{"compound": "wurtzite GaN with Sr on 16.7% of the cation sites and Ge on 16.7% of the cation sites", "system": "stress-free, one quasi-random Ga32Sr8Ge8N48 cell, single domain", "method": "LDA", "remark": "the same calculation in r2SCAN+rVV10 missed its lab check; linear only in small strains; functionals disagree widely", "piezoelectric constant d33 [pm/V]": 2.7, "piezoelectric constant d33,f of a clamped film (along c) [pm/V]": 1.39}
{"compound": "adsorbate-free Co(0001)", "system": "surface Co atom (bonded to 9 Co, and to Mo of the adsorbate; 0.1 Å below the adsorbate-free surface's top heavy atom) beside the adsorbed product of the step MoO2Cl2 → MoOCl2* + O*, areal coverage of 1.19 per square nanometer", "method": "r2SCAN ΔSCF on r2SCAN+rVV10 geometries", "remark": "its lab check passed, but had no case like this; the product may have lower forms; about the mean of a spin-split line", "core-level Co 2p3/2 binding-energy shift (relative to the substrate's own line) [eV]": 0.29, "initial-state part of the Co 2p3/2 shift (relative to the substrate's own line) [eV]": 0.13, "final-state (screening) part of the Co 2p3/2 shift (relative to the substrate's own line) [eV]": 0.16}
{"compound": "wurtzite GaN with Sc on 33.3% of the cation sites", "system": "(0001) film at -1% biaxial strain, one quasi-random Ga32Sc16N48 cell, uniform polarization reversal through the layered hexagonal structure", "method": "r2SCAN+rVV10", "remark": "not checked against measurements", "switching barrier [meV per formula unit]": 380.7, "energy of the reversed state relative to the start, with the dopants left in place [meV per formula unit]": 0.6}
{"compound": "amorphous oxide with a metal composition of In:Ga:Zn = 1:3:6", "system": "Zn atom (bonded to 4 O; 3.11 Å from the defect) at an O vacancy holding one H (charge +1; as H on metal; the missing O was bonded to 2 Ga and 1 Zn; nearest metals Ga at 1.8 Å, Zn at 2.3 Å, Ga at 2.3 Å, Zn at 3.1 Å and Ga at 3.1 Å)", "method": "LAK on r2SCAN geometries", "remark": "such values missed their lab check; a learned potential made the glass", "quadrupole coupling C_Q of ⁶⁷Zn [MHz]": -22.3}
{"compound": "otherwise H-terminated Si0.75Ge0.25(001)-(2×1), coherently strained to Si (−1.0% strain)", "system": "reaction Si2H6(g) → SiH3* + SiH3* (dissociative adsorption) at the two atoms of one dimer (bare Si and bare Si), 2.36 nm² supercell", "method": "transition-state theory on ωB97M-V//r2SCAN+rVV10 with a CCSD(T) cluster correction", "remark": "r2SCAN+rVV10 missed its lab check on barriers; one random arrangement of the alloy", "log10 of the rate of crossing the barrier in s⁻¹ (from the gas at 1 Torr, per free site, 400 °C)": -0.3, "log10 of the rate of crossing the barrier in s⁻¹ (from the gas at 1 Torr, per free site, 600 °C)": 0.3, "log10 of the rate of crossing the barrier in s⁻¹ (from the gas at 1 Torr, per free site, 800 °C)": 0.7, "log10 of the rate of crossing the barrier in s⁻¹ (from the gas at 1 Torr, per free site, 1000 °C)": 1.1, "log10 of the rate constant of crossing the barrier in s⁻¹ (from the adsorbed state, 400 °C)": 7.6, "log10 of the rate constant of crossing the barrier in s⁻¹ (from the adsorbed state, 600 °C)": 8.8}
{"compound": "amorphous oxide with a metal composition of In:Ga:Zn = 5:1:3", "system": "O atom (bonded to 2 In and 2 Zn; 3.15 Å from the defect) at an O vacancy (charge 0; the missing O was bonded to 3 In; nearest metals In at 2.0 Å, Zn at 2.2 Å, In at 2.4 Å, In at 2.5 Å and In at 2.9 Å)", "method": "LAK on r2SCAN geometries", "remark": "such values missed their lab check; a learned potential made the glass; the structure isn't a minimum in HSE06; it may ionize in a larger cell", "quadrupole coupling C_Q of ¹⁷O [MHz]": 2.90}
{"compound": "clean (001) surface of C54-type TiSi2", "system": "reaction butanal → C4H7O* + H* (by C-H scission), 1.57 nm² supercell, gas pressure 10 Pa", "method": "transition-state theory on rev-vdW-DF2//r2SCAN+rVV10", "remark": "this method missed its lab check on sticking probabilities; other bonds change too; the adsorbed molecule has a nearly broken bond; the slab has a lower form", "Arrhenius activation energy of the reaction from the adsorbed state (250 °C) [eV]": 0.57, "log10 of the rate constant of the reaction from the adsorbed state in s⁻¹ (250 °C)": 6.9}
{"compound": "amorphous oxide with a metal composition of In:Ga:Zn = 2:3:1", "system": "In atom (neighbours O at 2.08, 2.09, 2.14 and 2.31 Å; H at 2.07 Å; nearest metal Ga at 2.95 Å; 1.93 Å from the defect) at an O vacancy holding one H (charge 0; as H on metal; the missing O was bonded to 1 In and 2 Ga; nearest metals Ga at 1.9 Å, In at 1.9 Å, Ga at 2.1 Å, Ga at 3.1 Å and Ga at 3.6 Å)", "method": "r²SCAN", "remark": "not checked against measurements; a learned potential made the glass; this method's Ga and In couplings were 30 to 70% too small in two measured radicals; the isotropic part lacks core polarization; this form is never the stable one in HSE06", "isotropic ¹¹⁵In hyperfine coupling [MHz]": 1349, "principal ¹¹⁵In hyperfine value (smallest in size) [MHz]": 1311, "principal ¹¹⁵In hyperfine value (middle in size) [MHz]": 1316, "principal ¹¹⁵In hyperfine value (largest in size) [MHz]": 1418}
{"compound": "α-cristobalite SiO2(101) with 4.9 single silanols per nm²", "system": "etch step (*O)3SiF + HF(g) + H2O(g) → (*O)2SiF2 + *OH + H2O(g) (HF breaking the Si-O back bond, with H2O as the proton's relay), 1.63 nm² cell", "method": "RPBE//r2SCAN+rVV10", "remark": "r2SCAN+rVV10 missed its lab check on barriers; a better way to the gas may need less; a lower path may exist", "overall barrier (largest rise from any state to a later one, desorption included) [eV]": 1.84}
{"compound": "amorphous InGaZnO4 of low density (5.24 g/cm³)", "system": "Ga atom (bonded to 5 O; to 4 O without the defect; 2.96 Å from the defect) at interstitial H (charge -1; as a hydroxyl; nearest metals Zn at 2.7 Å, In at 2.7 Å, Ga at 3.0 Å, Ga at 3.1 Å and In at 3.2 Å)", "method": "LAK on r2SCAN geometries", "remark": "such values missed their lab check; a learned potential made the glass; metals trap two of the electrons, and in HSE06 such forms are almost never as stable as charge +1; includes a lasting rearrangement of the glass; the sign means little, as η is near 1", "quadrupole coupling C_Q of ⁷¹Ga [MHz]": 16.1}
{"compound": "cubic diamond (carbon)", "system": "Hf at a substitutional site (Hf_{C}), total spin moment of 0 μB in the 0 charge state and 1 μB in the -1 charge state", "method": "DD-r2SCAN", "remark": "the carrier changes its orbital on the way; from an extrapolated curve; such barriers missed their lab check, and real ones can be far lower", "classical capture barrier from the configuration-coordinate curves (electron capture at charge 0) [eV]": 0.04}
{"compound": "1T-hafnium disulfide", "space_group": "P-3m1, #164", "system": "C interstitial defect (C_{i})", "method": "r2SCAN+rVV10 with HSE06 band edges", "remark": "a lower state may be missing; a charge may not be stable", "transition level above valence band (-1/-2) [eV]": 1.08, "transition level below conduction band (-1/-2) [eV]": 0.77}
{"compound": "gas-phase reaction AsMe2 → AsMe + Me", "method": "PBE0-D3(BJ)", "As-C distance to the leaving ligand in the reactant [Å]": 1.963, "total Wiberg-Mayer bond order to the leaving ligand": 1.01, "relaxed force constant of the bond that breaks [N/m]": 243, "Bader charge on the leaving ligand in the reactant [e]": -0.29, "electronic dissociation energy to unrelaxed fragments [kJ/mol]": 295}
{"compound": "the gas-phase dissociation InH3(PH3) → InH3 + PH3", "method": "r2SCAN-D4//ωB97X-D3(BJ)", "remark": "not checked against measurements", "bond dissociation energy at 0 K [eV]": 0.44}
{"compound": "amorphous HfO2 surface with an OH density of 6.7 nm⁻²", "system": "reaction HfCl4 → HfCl3* + Cl* at a full inhibitor layer of trimethoxy(phenyl)silane (bound by SiPh(OMe)3 + H* → SiC8H11O2* + CH4O; 2.5 per nm²), surface cell area 1.19 nm²", "method": "r2SCAN+rVV10", "remark": "an unconfirmed saddle; one patch of a glass that a learned potential made", "reacting Hf-O distance at the transition state (shorter of two) [Å]": 2.16, "reacting Hf-O distance at the transition state (longer of two) [Å]": 3.07, "reacting Cl-Hf distance at the transition state (shorter of two) [Å]": 2.64, "reacting Cl-Hf distance at the transition state (longer of two) [Å]": 2.86}
{"compound": "one Pd atom on free-standing pristine graphene, at 2% biaxial tension", "method": "RPBE on r2SCAN+rVV10 geometries", "remark": "not checked against measurements", "barrier to pass through the sheet from where it lands [eV]": 10.14}